[PBEsol+DMFT] AgCo3Ni4 (P4/mmm, #123): largest long-lived d-shell local moment in the paramagnetic state = 1.322 μ_B, instantaneous d-shell moment (maximum over sites) = 1.769 μ_B, effective mass enhancement = 2.975
[PBEsol+DMFT] HfAuMn (I4mm) (remark: not the ground state): largest long-lived d-shell local moment in the paramagnetic state = 2.974 μ_B, instantaneous d-shell moment (maximum over sites) = 3.260 μ_B
[PBEsol+DMFT] Co6NbTi5 (Cmmm, #65): largest long-lived d-shell local moment in the paramagnetic state = 0.585 μ_B, instantaneous d-shell moment (maximum over sites) = 1.770 μ_B, effective mass enhancement = 1.782
[PBEsol+DMFT] Fe3Sn (P63/mmc, #194), biaxially strained by -0.5% in the (10-10) plane: largest long-lived d-shell local moment in the paramagnetic state = 1.641 μ_B, instantaneous d-shell moment (maximum over sites) = 2.246 μ_B, effective mass enhancement = 4.251
[PBEsol+DMFT] Ba3FeTa2O9 (P-3m1), -3% biaxial strain in the (0001) plane: largest long-lived d-shell local moment in the paramagnetic state = 3.819 μ_B, instantaneous d-shell moment (maximum over sites) = 3.848 μ_B
[PBEsol+DMFT] Fe11Si (Cmmm): largest long-lived d-shell local moment in the paramagnetic state = 2.178 μ_B, instantaneous d-shell moment (maximum over sites) = 2.529 μ_B
[PBEsol+DMFT] RuS4Sr2 (I4/mmm, #139): largest long-lived d-shell local moment in the paramagnetic state = 0.445 μ_B, instantaneous d-shell moment (maximum over sites) = 1.578 μ_B, effective mass enhancement = 1.343
[PBEsol+DMFT] Al4CoCuNi2 (P4mm, #99): largest long-lived d-shell local moment in the paramagnetic state = 0.272 μ_B, instantaneous d-shell moment (maximum over sites) = 1.326 μ_B, effective mass enhancement = 1.381